formula & space group & functional & remark & formation energy [eV per atom] \\
\hline
SnSiO$_{4}$ & P6$_{3}$ & WC & doubtful: it includes the strain energy of another functional's geometry & -2.02 \\
InSb2Te4 & R-3m & MACE-MPA-0 (machine-learned potential) & doubtful: it includes the strain energy of another functional's geometry & -0.20 \\
AuAg$_{2}$In & I4/mmm & GGA-PBEsol & - & -0.12 \\
Mg$_{2}$Zn$_{8}$Se$_{2}$TeS$_{7}$ & Pm & HSE & doubtful: it includes the strain energy of another functional's geometry & -0.98 \\
RbCoBiCl$_{6}$ & P312 & HSE & - & -1.39 \\
Ag$_{3}$AuIn$_{8}$ & Ibam & HSE & - & -0.09 \\
HgTlInPbBr4 & Cm & MS2 & doubtful: it includes the strain energy of another functional's geometry & -0.71 \\
Na$_{2}$AgAsS$_{4}$ & I$\bar{4}$ & r²SCAN & - & -0.66 \\